DFT results

At the r2SCAN meta-GGA level, a Na–C defect pair (Naᵢ–C(Si)) in low quartz (SiO₂) (charge +1, C1 symmetry, local vibrational mode: the 4th highest of 5, in a phonon gap) (remark: its lab check passed, but had no case like this) shows an ω_harm of 936 1/cm and a harmonic wavenumber ν̃ with the defect's carbon-12 atom replaced by carbon-13 of 922 1/cm.
According to scalar-relativistic MP2, a free pair of neutral potassium and manganese atoms (lowest electronic state found, relative to the separated-atom limit) (remark: not checked against measurements) has a V(r = 0.2 Å) of 9064.5 eV, a V(r = 0.25 Å) of 5672.1 eV, a V(r = 0.3 Å) of 3703.0 eV, a V(r = 0.35 Å) of 2492.0 eV, a V(r = 0.4 Å) of 1731.5 eV and a V(r = 0.45 Å) of 1246.8 eV.
According to ωB97M-V/SMD//B3LYP-D4 with no outer waters, the aqueous [NiBr(H₂O)₅]⁺ ion (octahedral, S = 1) has a Ni IAO atomic charge of 1.35 e, an IAO partial charge on coordinated Br of -0.78 e, an IAO group charge averaged over the water ligands of 0.09 e, an IAO partial charge of the most positively charged hydrogen atom of 0.434 e and a net spin population (α − β) on Ni of 1.76.
At the RPBE on r2SCAN geometries level, Ti on Ru's site at the top of the slip by 1/3[-12-10] on (10-10) in Ru in P63/mmc (remark: not checked against measurements; the reference site may not be converged) shows an E_seg at the site nearest the fault plane, negative for binding of -0.431 eV.